According to r2SCAN, an In atom (bonded to 6 O; to 5 O without the defect; 3.86 Å from the defect) at interstitial H (charge -1; as a hydroxyl; nearest metals Ga at 2.4 Å, Ga at 2.5 Å, In at 3.1 Å, Ga at 3.3 Å and Ga at 3.3 Å) in amorphous In-Ga-Zn oxide (In:Ga:Zn = 1:2:1) (remark: such values missed their lab check, which had only other elements; a learned potential made the glass; metals trap two of the electrons, and in HSE06 such forms are almost never as stable as charge +1; includes a lasting rearrangement of the glass) has a ¹¹⁵In quadrupolar coupling constant C_Q of -165 MHz and an asymmetry parameter η of the electric field gradient tensor of 0.16.